α-cristobalite SiO2(101) with 4.9 single silanols per nm², reaction Hf-O-H* + LaCp3 → Hf-O-La(C5H5)2* + CpH (next cycle's ligand exchange; following O-H* + HfCl4 → O-HfCl3* + HCl and then O-HfCl3* + H2O → O-HfCl2(OH)* + HCl and then O-HfCl2(OH)* + H2O → O-HfCl(OH)2* + HCl and then O-HfCl(OH)2* + H2O → O-Hf(OH)3* + HCl; the grafted Hf is bonded to one O and one OH of the surface), 1.63 nm² cell
functional: ωB97M-V//r²SCAN+rVV10
remark: r2SCAN+rVV10 missed its lab check on barriers
E$_a$ (relative to the adsorbed state): 0.99 eV
apparent activation energy (TS relative to the separated reactants): -0.62 eV
energy barrier of the reverse surface reaction, from adsorbed products: 0.76 eV
maximum uphill energy along the full pathway through desorption, from any state to any later one: 1.36 eV